Compound; Space group; Theory; Remark; Result
Sr2Cd2SiGe; P4mm; r²SCAN; doubtful; "phonon-limited basal-plane resistivity at 300 K 47.97 μΩ cm; ρc (phonon-limited, 300 K) 1088 μΩ cm; electron-phonon interaction constant lambda 0.175; electron mean free path at 300 K 13.87 nm"
tetragonal MgCuCaSi₂; No. 119; PET-MAD-S 1.6 (machine-learned potential); -; lowest ω_opt(Γ) (< 0 if imaginary) 122.1 cm⁻¹